formula	symmetry	case	functional	formation energy [eV/atom]	lab value
ScAlO3 (scandium aluminate)	P6_3cm, no. 185	-	r2SCAN meta-GGA	-3.57	-
gamma-copper(I) iodide	F-43m, no. 216	-	r2SCAN+rVV10	-0.17	formation enthalpy -67.8 kJ/mol, or -0.351 eV/atom (marshite, 298 K)
MgAs2O6	P42/mnm	-	r2SCAN meta-GGA	-1.66	-
RhPt5Sn2	I4mm	-	r2SCAN meta-GGA	-0.39	-
UAsTe	I4/mmm, no. 139	-	r2SCAN meta-GGA	-1.01	-
WZr2B6	P6/mmm, no. 191	-	r2SCAN meta-GGA	-0.73	-
AlGaSb2	P-4m2, no. 115	-	r2SCAN+rVV10	-0.22	-
GaZrSb	P4/nmm, no. 129	-	r2SCAN meta-GGA	-0.51	-
Ga4SbAs3	Pmn2_1, no. 31	-	r2SCAN+rVV10	-0.35	-
cubic perovskite lead zirconate	-	-	r2SCAN+rVV10	-2.71	-
Cu2Zr	I4/mmm, no. 139	-	r2SCAN meta-GGA	-0.11	-
AuPdSr2	Fm-3m, no. 225	-	r2SCAN meta-GGA	-0.66	-
PbMgLaSb	P4/nmm, no. 129	-	r2SCAN meta-GGA	-0.74	-
rock-salt LiCl	Fm-3m	-	r2SCAN meta-GGA	-2.07	formation enthalpy -408.6 kJ/mol (298 K)
Al11AcGeO17N2	Cmc2_1, no. 36	-	DFT (PBEsol)	-2.83	-
Mg2Pb (magnesium plumbide)	Fm-3m, no. 225	-	DFT (PBE)	-0.06	formation enthalpy -52.72 kJ/mol, or -0.1821 eV/atom
BaBi3	Pm-3m	-	r2SCAN+rVV10	-0.56	-
Hf4OS	P63/mmc	-	r2SCAN meta-GGA	-1.49	-
Ir3Pt	R-3m	-	r2SCAN meta-GGA	0.04	-
SnCs2BrF5	I4mm, no. 107	-	r2SCAN+rVV10	-2.75	-
Ru3HoC	Pm-3m, no. 221	-	r2SCAN meta-GGA	-0.27	-
InY3O6	R3, no. 146	no spin	r2SCAN meta-GGA	-3.34	-
Be2Cu2Rh	I4/mmm, no. 139	-	r2SCAN meta-GGA	-0.34	-
TlBaGeH	P3m1, no. 156	-	r2SCAN+rVV10	-0.43	-